| formula | space group | case | theory | remark | defect formation energy [eV] |
|---|---|---|---|---|---|
| AgLiSe | P21, #4 | neutral silver-on-lithium antisite defect (4-fold site), 24-atom cell, μi = μi(pure element) | WC | doubtful: it includes the strain energy of another functional's geometry | 1.77 |
| ordered Sn0.5Ge0.5S2 | P3m1, #156 | neutral tin vacancy defect, 24-atom cell, μi = μi(pure element) | PBE+D3(BJ) | - | 3.42 |
| CuAu-ordered In0.5Ga0.5Sb | - | neutral indium vacancy defect, 32-atom cell, μi = μi(pure element) | DFT (LDA) | doubtful: it includes the strain energy of another functional's geometry | 2.41 |
| RuIr3O8 | Cmmm | neutral O vacancy (site 2 of 3), 24-atom cell, from the pure elements | MACE-MPA-0 (machine-learned potential) | - | 3.79 |